Calculated properties

rhodium gallium arsenide Rh₇Ga₂As₃ [R-3m, No. 166]; r²SCAN+rVV10; K_0 195 GPa
calcium lanthanum aluminum silicide CaLaAl₂Si₂ [P-6m2, No. 187]; r²SCAN; K_0 67 GPa